When MgO₂Sr (space group No. 129) is calculated with SevenNet-l3i5 (machine-learned potential), the volume per atom is 14.2 Å³/atom.